| crystal | case | functional | remark | reacting H-Cl distance at the transition state [Å] | reacting Mo-O distance at the transition state [Å] | reacting O-H distance at the transition state [Å] | reacting Mo-Cl distance at the transition state [Å] |
|---|---|---|---|---|---|---|---|
| a-SiO2 with a surface OH coverage of 4.1 per nm² | reaction O-H* + MoOCl4 → O-MoOCl3* + HCl at a full inhibitor layer of acetic acid (bound by AcOH + OH* → C2H3O2* + H2O; 3.4 per nm²), 1.45 nm² supercell | r2SCAN+rVV10 | an unconfirmed saddle; one patch of a glass that a learned potential made; the slab has a lower form | 1.48 | 2.12 | 1.31 | 2.70 |